Simulation summary

Hg2SSe (P-4m2, no. 115) by r2SCAN+D3(BJ)-ATM (remark: doubtful) → elastic constant C44 15.12 GPa, Poisson's ratio (Hill average) 0.406, longitudinal speed of sound in a polycrystal 3.031 km/s, transverse speed of sound in a polycrystal 1.204 km/s, elastic Debye temperature 134.7 K
PbZnSSe (P4/mmm) by PET-OMat-S (machine-learned potential) → elastic constant C44 19.21 GPa, Poisson's ratio (Hill average) 0.287, longitudinal speed of sound in a polycrystal 3.708 km/s, transverse speed of sound in a polycrystal 2.027 km/s, elastic Debye temperature 233.9 K